Crystal & Symmetry & System & Method & Remark & Result \\
\hline
orthorhombic Ru$_2$Si & Pnma, No. 62 & unsupported Ø 0.45 nm nanowire with [001] axial orientation, made, 9 atoms per repeat, as Ru6Si3, 300 K, current along the wire & RPBE on rescaled r²SCAN geometries & not checked against measurements; partly reconstructed from the ideal cut & ballistic conductance (Fermi level shifted by -0.2 eV) 1.37 G₀; ballistic conductance (Fermi level shifted by -0.1 eV) 0.745 G₀; ballistic conductance (Fermi level shifted by +0.1 eV) 0.651 G₀; ballistic conductance (Fermi level shifted by +0.2 eV) 1.02 G₀ \\
SiO$_2$ on a 4H-SiC(11$\bar{2}$0) substrate & - & C atom (bonded to 4 Si at 1.83 to 1.91 Å; 1.9 Å from the defect's centre; 2.3 Å into the 4H-SiC from the interface) at a Si dangling bond (backed by three C) (charge -1; 0.6 Å into the 4H-SiC from the interface) in a stack & r²SCAN ΔSCF on HSE06 geometries & atoms' shifts narrowly missed their lab check; one small model of the interface & core-level C 1s binding-energy shift (relative to the same atom without the defect) -1.00 eV \\
bare Mo(110) & - & reaction EtSH → SEt* + H* (by S-H scission; EtSH = ethanethiol), 1.12 nm² cell & r²SCAN+rVV10 & - & Bader charge of the reacting S atom at the transition state -0.37 e; Bader charge of the reacting H atom at the transition state -0.06 e \\
scission of CH$_3$N(CH$_3$)CHCHN(CH$_3$)CH$_3$* into CH$_3$N(CH$_2$)CHCHN(CH$_3$)CH$_3$* and H* on the (100) face of the δ phase of Ni$_2$Si terminated by Ni (axes b < a < c) & - & - & rev-vdW-DF2 & not checked against measurements & reaction energy (each species adsorbed separately) 0.14 eV \\
gaseous MnH & - & name: manganese monohydride & binary-encounter-Bethe (BEB) theory on Hartree-Fock orbitals with an ωB97M-V threshold & not checked against measurements; Hartree-Fock's electronic state may differ from DFT's; a ground state's spin is unsure & total electron-impact ionization cross section at 50 eV 4.75 Å²; total electron-impact ionization cross section at 70 eV 4.64 Å²; total electron-impact ionization cross section at 100 eV 4.32 Å²; total electron-impact ionization cross section at 200 eV 3.38 Å²; total electron-impact ionization cross section at 500 eV 2.06 Å²; total electron-impact ionization cross section at 1000 eV 1.29 Å² \\
GaN & F-43m & Sc on Ga's site at the intrinsic stacking fault on (111), charge 0 & r²SCAN & not checked against measurements & segregation energy (on the site nearest the fault plane, negative if bound) -0.096 eV; change in the fault energy per 1% of sites (estimated for a dilute random solution) -4.0 mJ/m² \\
4H-silicon carbide & P6$_3$mc, No. 186 & Mn replacing Si ($\mathrm{Mn_{Si}}$), 4H polytype, charge -2, spin 5/2, on the hexagonal site of Si, about C3v symmetry, nucleus: Si with 4 C at 1.82 to 1.90 Å, 3.08 Å from the atom with the most spin, mean of 9 alike & HSE06 & - & net spin on the atom (in its Voronoi cell) 0.024 electrons; net s spin on the atom (in its PAW sphere) 0.003 electrons; net p spin on the atom (in its PAW sphere) 0.004 electrons; net d spin on the atom (in its PAW sphere) 0.005 electrons \\
reaction Ir(acac)3(g) + 5 AlH(CH3)2(g) → IrAl(s) + 4 AlH2(CH3)(g) + 3 CH2CCHCCH(g) + 6 CO(g) + 12 H2(g) & - & acac: acetylacetonate & RPBE//rev-vdW-DF2 & this method missed its lab check, putting depositions too far uphill & electronic reaction energy 20.31 eV; reaction free energy with each gas at 1 bar (200 °C) 4.40 eV; reaction free energy with each gas at 1 bar (300 °C) 1.76 eV; reaction free energy with each gas at 1 bar (400 °C) -0.88 eV \\
α-quartz SiO2(0001) with 9.7 geminal silanols per nm², after replacing 3.5 OH per nm² by Cl & - & reaction OH(surface) + HCl(g) → Cl(surface) + H2O(g), 1.44 nm² cell & r²SCAN+rVV10 & not checked against measurements & mean reaction energy (from zero up to this coverage) 0.45 eV; mean reaction energy (from 0.7 per nm² up to this coverage) 0.45 eV \\
amorphous SiOₓ with x = 1.75 (modelled as Si40O70) & - & reaction Si-O + H2O → Si-OH + H-O of one molecule with one Si-O bond, mean over 3 typical bonds & PBE0-D3(BJ) on r²SCAN+rVV10 geometries & barely checked against measurements; the glass is a bond-switching model; probably about 0.2 eV too low, to judge by coupled cluster on molecules; a higher saddle may lie on the way; at some sites a higher saddle may lie on the way & transition-state energy (relative to the free gas and the empty glass) 1.40 eV; activation barrier (from the molecule's lowest state beside the bond) 1.82 eV \\
pseudomorphic Ru monolayer on Ir(111) & - & - & RPBE & the added element's arrangement is assumed & work function 4.98 eV \\
one added water molecule (whole or as two hydroxyls) in amorphous InGaZnO4 of low density (4.75 g/cm³) & - & at a site beside a void where it rests at charge 0 as two hydroxyls, with O bonded to Ga at 1.89 Å, Ga at 2.19 Å, and O bonded to Zn at 1.88 Å, In at 2.20 Å & HISS & a learned potential made the glass; not checked against measurements, and a related check on crystals missed; one site in one model; includes a lasting rearrangement of the glass & energy as two hydroxyls less that as the whole molecule -0.41 eV \\